{"compound": "amorphous W₂N with one W atom replaced by Y", "system": "averaged over sites", "method": "PBEsol on r2SCAN geometries", "remark": "not checked against measurements; a learned potential made the glass", "substitution energy with bulk Y and bulk W as reference states [eV]": 0.68}
{"compound": "Σ5 (210)[001] symmetric tilt grain boundary in CsCl-type RuAl", "method": "RPBE", "remark": "not checked against measurements", "separation work [J/m2]": 3.23}
{"compound": "amorphous indium gallium zinc oxide with an atomic ratio of In:Ga:Zn = 2:1:2", "system": "O atom (bonded to 2 In and 1 Zn; 3.91 Å from the defect) at an O vacancy (charge 0; the missing O was bonded to 1 In, 1 Ga and 1 Zn; nearest metals Zn at 1.7 Å, In at 1.8 Å, Ga at 2.4 Å, Zn at 2.9 Å and In at 3.2 Å)", "method": "DFT-r2SCAN", "remark": "such values missed their lab check; a learned potential made the glass", "nuclear quadrupole coupling constant C_Q of ¹⁷O [MHz]": 2.28, "EFG asymmetry parameter η": 0.88}
{"compound": "freestanding (100)-oriented HfO₂ thin film 6 cation layers thick, cut from the ferroelectric orthorhombic Pca2_1 phase", "system": "polar along c, each face carrying 3 H₂O per 25 Å² surface cell", "method": "r2SCAN+rVV10", "remark": "this method missed its lab check", "surface energy γ (mean of both faces, relative to the crystal and free H2O at 0 K) [J/m2]": -0.57, "ΔE per adsorbed H₂O with respect to the clean film (negative when adsorption is favored) [eV]": -1.344}
{"compound": "amorphous SiO₂ with 4.1×10¹⁴ OH/cm²", "system": "reaction O-[C4H12NSi]* + HfCp2Cl2 → O-Hf(C5H5)2Cl* + [C4H12NSi]Cl (HfCp2Cl2 = dichlorobis(cyclopentadienyl)hafnium) at a full inhibitor layer of bis(dimethylamino)dimethylsilane (bound by SiMe2(NMe2)2 + H* → SiC4H12N* + C2H7N; 2.1 per nm²), in-plane cell area 1.45 nm²", "method": "ωB97M-V//r2SCAN+rVV10", "remark": "not checked against measurements; one patch of a glass that a learned potential made; the slab has a lower form", "reaction energy before product desorption, relative to the separated reactants [eV]": 0.74, "overall energy change of reaction from isolated reactants to isolated products [eV]": 0.28}
{"compound": "Al₃Sc", "space_group": "Pm-3m, No. 221", "system": "Cr_Sc defect, element-rich limits at μi = μi(pure element) or where a vacancy formation energy reaches zero, other compounds neglected", "method": "optB86b-vdW on r2SCAN geometries", "remark": "not checked against measurements", "defect formation energy of dissolved Cr, Al-rich chemical potentials, bulk Cr reference [eV]": 0.39, "defect formation energy of dissolved Cr, Sc-rich chemical potentials, bulk Cr reference [eV]": 2.31}
{"compound": "amorphous TiO₂ with 4.1×10¹⁴ OH/cm²", "system": "reaction [C5H7O2]* + MoCl5 → Cl* + [C5H7O2]MoCl4* at a full inhibitor layer of acetylacetone (enol) (bound by Hacac + OH* → C5H7O2* + H2O; 2.0 per nm²), in-plane cell area 1.46 nm²", "method": "HSE06-D3(BJ)//r2SCAN+rVV10", "remark": "not checked against measurements; from a constrained structure, not a true saddle; one patch of a glass that a learned potential made; the constraint may raise the top", "apparent barrier (transition state vs. separated reactants) [eV]": -0.71, "activation energy from the adsorbed state [eV]": 0.42}
{"compound": "F atom loss from gaseous GeF₄(PH₃) to form GeF₃(PH₃)", "method": "PBE0-D3(BJ)//ωB97X-D3(BJ)", "remark": "not checked against measurements", "energy required to break the bond at T = 0 K [eV]": 4.88}
{"compound": "the gas-phase reaction Pb(NEt2)4 → Pb(NEt2)3 + NEt2", "method": "PBE0-D3(BJ)", "Pb-N bond distance to the departing ligand in the reactant complex [Å]": 2.160, "total Wiberg-Mayer bond index to the leaving ligand": 0.73, "relaxed force constant of the bond that breaks [N/m]": 180, "q_Bader(leaving ligand) in the reactant [e]": -0.43, "non-ZPE-corrected dissociation energy to fragments in their unrelaxed geometries [kJ mol⁻¹]": 174}
{"compound": "wurtzite ZnO", "system": "Ca_Zn defect, neutral charge state, defect density 1×10²⁰ cm⁻³", "method": "r2SCAN + T-matrix and Boltzmann transport", "remark": "this method missed its lab check", "mean phonon-defect scattering rate at 1.5 THz (force-constant perturbation only) [ns⁻¹]": 8.0, "mean phonon-defect scattering rate at 2 THz (force-constant perturbation only) [ns⁻¹]": 46, "mean phonon-defect scattering rate at 3 THz (force-constant perturbation only) [ns⁻¹]": 33, "mean phonon-defect scattering rate at 4 THz (force-constant perturbation only) [ns⁻¹]": 14}
{"compound": "an interstitial O2 molecule in amorphous In-Ga-Zn oxide (In:Ga:Zn = 1:3:2)", "system": "at a site beside a void where it rests at charge 0 as a triplet O2 molecule, with O bonded to no metal, and O bonded to no metal", "method": "DFT-r2SCAN", "remark": "a learned potential made the glass; not checked against measurements, and a related check on crystals missed; one site in one model", "correlation energy U [eV]": -0.55}
{"compound": "diamond-cubic Ge", "space_group": "Fd-3m", "system": "Al on Ge's site next to a vacancy of Ge, at the measured lattice, charge -3, atom: Ge with 3 Ge at 2.46 to 2.53 Å and 1 Al at 2.72 Å, 2.2 Å from the defect", "method": "DFT-r2SCAN", "net Bader charge on Ge in the ground state [e]": -0.24, "shift in the QTAIM atomic charge of Ge from its value in the defect-free crystal [e]": -0.24}
{"compound": "diamond cubic Si", "space_group": "Fd-3m, No. 227", "system": "C_Si–Nᵢ center, charge state 0, total spin 1/2, approximate point group C1", "method": "r2SCAN on HSE06 geometries", "net unpaired spin on all carbon atoms combined [electrons]": 0.03, "net unpaired spin on all nitrogen atoms combined [electrons]": 0.02, "net unpaired spin on all silicon atoms combined [electrons]": 0.95}
{"compound": "ScRuP", "space_group": "P-62m, No. 189", "system": "r²SCAN geometry", "method": "LAK + Boltzmann transport with a constant relaxation time", "remark": "the same calculation in r2SCAN missed its lab check on Hall coefficients for a constant mean free path; so anisotropic that a polycrystal's value can lie far from the mean", "ordinary RH at 295 K (H ∥ a, low-field limit, negative if electron-like) [×10⁻¹⁰ m³/C]": -0.375, "normal Hall coefficient at 295 K in a weak magnetic field parallel to c (negative for n-type conduction) [×10⁻¹⁰ m³/C]": 42.7, "orientationally averaged weak-field ordinary Hall coefficient at 295 K [×10⁻¹⁰ m³/C]": 14.0}
{"compound": "reaction Co(tmeda)Cl2* → CoCl2* + tmeda* on Co/Si-terminated CoSi(100)", "system": "tmeda: tetramethylethylenediamine", "method": "harmonic transition-state theory on optB88-vdW//rev-vdW-DF2", "remark": "the same calculation in rev-vdW-DF2 missed its lab check on barriers; no saddle, and the path may rise further", "lg(k_fwd/s⁻¹) at 200 °C": 12.5, "lg(k_fwd/s⁻¹) at 300 °C": 12.6, "lg(k_fwd/s⁻¹) at 400 °C": 12.7, "lg(k_rev/s⁻¹) at 300 °C, site-normalised, unit coverages": 11.1, "log10 of the reactive uptake coefficient per gas-surface collision at T = 300 °C": 0.0}
{"compound": "monoclinic ZrO₂", "system": "C_O–Mg_Zr center, charge +4, at a 3-fold site of O, C1 symmetry, local vibrational mode: the 3rd highest of 3, mostly of atoms other than the defect's C", "method": "HSE06 at r2SCAN's lattice", "remark": "its lab check passed, but had no case like this", "harmonic frequency ω [1/cm]": 1127}
{"compound": "amorphous InGaZnO4 of low density (5.24 g/cm³)", "system": "Zn atom (neighbours O at 1.92, 1.95 and 2.34 Å; H at 1.64 Å; nearest metal Zn at 2.64 Å; 1.64 Å from the defect) at interstitial H (charge -1; as H on metal; nearest metals Zn at 1.6 Å, Zn at 1.8 Å, Zn at 3.3 Å, Ga at 3.4 Å and Ga at 3.7 Å)", "method": "r2SCAN ΔSCF", "remark": "not checked against measurements; a learned potential made the glass; usually not the lowest form at this charge; without the cell's charged background, about 0.2 eV higher per unit of positive charge", "Zn 2p core-level shift (CLS) from the mean Zn binding energy in the pristine film [eV]": 0.31}
{"compound": "rutile SnO₂", "system": "Feᵢ defect, defect charge +3, spin magnetic moment 5 μB", "method": "PBEsol (partly with r2SCAN force constants) + T-matrix", "remark": "not checked against measurements; the defect's scattering is probably a little low; a weak resonance can come from the cell's size; leaves out scattering by the defect's spin or reorientation; rough, as an atom is too loosely held to be harmonic", "phonon-scattering resonance frequency f_res [THz]": 1.1}
{"compound": "the aqueous cleavage of the Si-C bond of SiF3-CH3 (a cluster model of a low-k organosilicate) by F⁻", "system": "no further explicit waters, etchant at 1 mol/L, associative path", "method": "PBE0-D3(BJ)/SMD//B3LYP-D4", "remark": "this method missed its lab check; with so few waters the separated reactants lie too high, so the etchant seems too reactive", "reactant-complex free energy at 25 °C, referenced to the free reactants [kJ mol⁻¹]": 15.1, "G(adduct intermediate) − G(separated reactants) at 25 °C [kJ mol⁻¹]": -80.2}
{"compound": "gaseous Ru(cymene)(tmm)", "system": "10 Pa in 100 Pa of N2, cymene: p-cymene, tmm: trimethylenemethane", "method": "unimolecular rate theory on ωB97M(2)//PBE0-D3(BJ)", "remark": "the same calculation in ωB97M-V missed its lab check on main-group rates; far from the other functionals", "lg(k_upper / s⁻¹) at 100 °C, one-step unimolecular decomposition, sum over channels": -29.9, "lg(k_upper / s⁻¹) at 200 °C, one-step unimolecular decomposition, sum over channels": -19.4, "lg(k_upper / s⁻¹) at 300 °C, one-step unimolecular decomposition, sum over channels": -12.6, "lg(k_upper / s⁻¹) at 400 °C, one-step unimolecular decomposition, sum over channels": -7.8, "temperature at which the upper bound on the total single-step unimolecular decomposition rate constant reaches 0.01 s⁻¹ [°C]": 585}
{"compound": "amorphous indium gallium zinc oxide with an atomic ratio of In:Ga:Zn = 1:3:6", "system": "O atom (bonded to 2 Ga and 1 Zn at 1.82 to 2.06 Å), defect-free, melt-quenched sample 3", "method": "DFT-r2SCAN", "remark": "such values missed their lab check; a learned potential made the glass", "nuclear quadrupole coupling constant C_Q of ¹⁷O [MHz]": 4.59, "EFG asymmetry parameter η": 0.14}
{"compound": "interstitial C in the subsurface of Al/Rh-terminated RhAl(110)", "system": "1.3 carbon atoms per nm², in the most stable of the sites lying 2.15 to 4.3 Å under the surface", "method": "rev-vdW-DF2", "largest atomic displacement in the host lattice [Å]": 0.53, "lattice distortion energy of the host [eV]": 1.27}
{"compound": "a-Ga-Zn-O (cation ratio Ga:Zn = 1:1)", "system": "O atom (bonded to 1 Ga and 2 Zn; 3.76 Å from the defect) at an O vacancy (charge 0; the missing O was bonded to 1 Ga and 2 Zn; nearest metals Ga at 1.4 Å, Zn at 1.6 Å, Zn at 2.2 Å, Ga at 3.1 Å and Ga at 3.5 Å)", "method": "HSE06 on r2SCAN geometries", "remark": "such values missed their lab check; a learned potential made the glass", "nuclear quadrupole coupling constant C_Q of ¹⁷O [MHz]": 4.74}
{"compound": "the reaction 2 Ru(chd)(CO)3(g) + 9 SiH2Cl2(g) → Ru2Si3(s) + 2 C6H6(g) + 6 SiHCl3(g) + 6 CO(g) + 8 H2(g)", "system": "chd: 1,3-cyclohexadiene", "method": "r2SCAN+rVV10//rev-vdW-DF2", "remark": "this method missed its lab check, putting depositions too far uphill", "reaction energy without zero-point or thermal corrections [eV]": 1.86, "reaction Gibbs energy at 200 °C with all gaseous species at partial pressures of 1 bar [eV]": -5.44, "reaction Gibbs energy at 300 °C with all gaseous species at partial pressures of 1 bar [eV]": -6.75, "reaction Gibbs energy at 400 °C with all gaseous species at partial pressures of 1 bar [eV]": -8.06}